When the (110) face of CsCl-type ScCd (7.4-Å-thick slab) is calculated with DFT (PBEsol), the vacuum work function is 4.00 eV.

When the (11-20) surface of NbP in P-6m2 (4.9 Å film) is calculated with MS2, the vacuum work function is 4.37 eV.

We ran DFT (PBEsol) on the (110) face of FeW3 in Fm-3m (4.4-Å-thick slab) and found that its vacuum work function is 4.74 eV.

When the (101) face of CuO in P42/mmc (10.2-Å-thick slab) is calculated with PBE+D3(BJ), the vacuum work function is 5.46 eV. In experiments on CuO (C2/c), the work function is 5.34 eV (photoemission).

When the (010) face of LaAu in Cmcm (22.7-Å-thick slab) is calculated with DFT (PBE), the vacuum work function is 1.86 eV.

When Cl_Se (next to 1 Hf and 2 Ta) in a sheet of HfTaSe4 (with 6.25% chlorine and -3% equibiaxial strain in the sheet plane) is calculated with DFT (r2SCAN), the vacuum work function is 4.74 eV.

When the (100) face of IrO2 in P42/mnm (9.0-Å-thick slab) is calculated with DFT (PBE), the vacuum work function is 6.26 eV.

We ran rev-vdW-DF2 on an isolated sheet of WMoVS6 in Cm (2 monolayers) and found that its vacuum work function is 6.02 eV.

When an isolated sheet of Pt3SSe2Te3 in P3m1 (2 monolayers) is calculated with DFT (LDA) (remark: doubtful), the vacuum work function is 5.30 eV.

When the (001) face of B1 HfC (11.6-Å-thick slab) is calculated with DFT (PBE), the vacuum work function is 4.16 eV. When HfC (Fm-3m) is measured, the work function is 3.4 eV.

When the (10-10) face of NbAl5 in P6322 (8.7-Å-thick slab) is calculated with DFT (PBE), the vacuum work function is 3.92 eV.

When the (010) face of PdS2 in Pbca (8.4-Å-thick slab) is calculated with WC, the vacuum work function is 4.94 eV.

When an isolated sheet of ordered Ta1.5Nb0.5CS2 is calculated with DFT (r2SCAN) (remark: doubtful), the vacuum work function is 5.63 eV.

We ran DFT (PBEsol) on the (11-20) face of CuTiO2 in R-3m (7.3-Å-thick slab) and found that its vacuum work function is 3.19 eV.

We ran DFT (r2SCAN) on the (100) face of IrPdGe in P4/nmm (9.7-Å-thick slab) and found that its vacuum work function is 4.99 eV.

When the (110) face of WSnS2Te2 in Imm2 (16.1-Å-thick slab) is calculated with revPBE, the vacuum work function is 4.67 eV.

When the (001) surface of ThB12 in Fm-3m (7.6 Å film) is calculated with r²SCAN+SOC, the vacuum work function is 4.98 eV.

When the (100) surface of CoNiGeSi in P21 (9.0 Å film) is calculated with PW91, the vacuum work function is 4.57 eV.

When a slab cut parallel to the (001) plane of ScAg2 (~14 Å thick) is calculated with PW91, the vacuum work function is 4.15 eV.

When the (100) face of WGeSi in I4mm (8.1-Å-thick slab) is calculated with DFT (PBE), the vacuum work function is 4.83 eV.

When a (11-20) film of LiSn2As2 (about 8 Å thick) is calculated with DFT (PBE), the vacuum work function is 4.01 eV.

We ran vdW-DF-cx on the (100) face of ZrPtGe2 in Pmn21 (8.2-Å-thick slab) and found that its vacuum work function is 4.24 eV.

We ran DFT (PBEsol) on the (010) surface of Si5C3 in Cm (4.8 Å film) and found that its vacuum work function is 4.73 eV.

We ran DFT (PBE) on the (110) face of Co in Fm-3m (7.5-Å-thick slab) and found that its vacuum work function is 4.36 eV. When Co (fcc, Fm-3m) is measured, the work function is 5 eV.